## Au6 Ce1 Sb1 in Fm$\bar{3}$m
r2SCAN results
net moment: 0.00 μB/atom